- Y2AlGe (space group P21/m), (111) surface: r²SCAN surface energy 1.14 J/m2
- Tl8TiO6 (space group R-3), (12-32) surface: r²SCAN+rVV10 surface energy 0.38 J/m2
- VNi2Be (space group #194), (20-21) face, spin polarisation off: GGA-PBEsol surface energy 2.66 J/m2
- LiBaN (space group P42/mmc), (102) surface: r²SCAN (remark: perhaps lowered by a distortion) surface energy 0.55 J/m2
- L10 NiPt (space group #123), (101) face: r²SCAN surface energy 1.77 J/m2
- MgBeSi2N4 (space group Pc), (100) surface: r²SCAN surface energy 2.25 J/m2
- NiCuZn2 (space group #59), (101) face, spin polarisation off: r²SCAN surface energy 1.53 J/m2
- Al3TaN4 (space group P3m1), (11-20) surface: r²SCAN surface energy 2.08 J/m2